Calculated properties

SnAt2, two-dimensional crystal, double layer, interlayer rotation 180°, At–At eclipsed across the interface; MGGAC; electron affinity 3.55 eV
HfZrSn2S8 (hafnium zirconium tin sulfide) [P2/m, no. 10], superlattice with 1/1 periodicity; r2SCAN+D3(BJ); mean electron effective mass 0.44 electron masses
Ni2ZrTi [Pm], 3 + 3 superlattice; PBEsol; density of states within about 0.4 eV of the Fermi level 0.866 states/eV per atom
Ga6N3P2As [Pm, no. 6]; HSE06 (remark: doubtful: it includes the strain energy of another functional's geometry); formation energy -0.30 eV per atom
CsRbCd2SbBi [Pmm2, no. 25], superlattice with 1/1 periodicity; PET-OMat-S (machine-learned potential); formation energy -0.36 eV per atom
Al-Ag compound AlAg [P-3m1, no. 164], superlattice with 4/4 periodicity; LDA; density of states within about 0.4 eV of the Fermi level 0.294 states/eV per atom
UBiTe [P4/nmm]; TM (remark: doubtful: it includes the strain energy of another functional's geometry); formation energy -0.51 eV per atom
KRbTiCl5 (potassium rubidium titanium chloride) [Pmmm, no. 47], superlattice with 1/1 periodicity; r2SCAN; density of states within about 0.4 eV of the Fermi level 0.267 states/eV per atom; spin polarisation near the Fermi level 99.99 %; largest spin moment on one atom 0.872 μB